DFT results

1. MoVC2, (10-10) film, about 10 Å thick, with B for the outermost C: DFT (PBEsol) mean density of states in a window of roughly ±0.2 eV centred on E_F 0.719 states/eV per atom
2. WGe2 (tungsten digermanide) (Pnma), (100) surface, 9.5 Å thick: DFT (PBEsol) mean density of states in a window of roughly ±0.2 eV centred on E_F 0.635 states/eV per atom
3. V3WRu2, film, in (010) orientation,, parent-cubic {110} orientation, thickness of about 13 Å, with replacement of the outermost ruthenium by manganese: DFT (PBEsol) mean density of states in a window of roughly ±0.2 eV centred on E_F 0.819 states/eV per atom
4. HfRuCoAl(110) surface (F-43m), 8.6 Å thick: DFT (PBEsol) mean density of states in a window of roughly ±0.2 eV centred on E_F 0.570 states/eV per atom
5. CaSc2Pt3(101) surface (P4/mmm), 12.4 Å thick: DFT-LDA (remark: doubtful) mean density of states in a window of roughly ±0.2 eV centred on E_F 0.607 states/eV per atom
6. Hf2TaAu(110) surface (P4/mmm), 9.5 Å thick: r2SCAN meta-GGA mean density of states in a window of roughly ±0.2 eV centred on E_F 0.642 states/eV per atom
7. CoPtNi3(11-20) surface (R3m), 5.1 Å thick: DFT (PBEsol) mean density of states in a window of roughly ±0.2 eV centred on E_F 1.549 states/eV per atom, spin polarisation in the vicinity of the Fermi level -79.58 %, highest spin magnetic moment among all atomic sites 1.946 μB
8. Ru2RhNi2Al5 (P4mm): DFT (PBEsol) mean density of states in a window of roughly ±0.2 eV centred on E_F 0.471 states/eV per atom, VRH shear modulus G 107.8 GPa, VRH Young's modulus 273.4 GPa, stiffness matrix element C11 302.8 GPa, stiffness matrix element C12 151.2 GPa, stiffness matrix element C13 130.7 GPa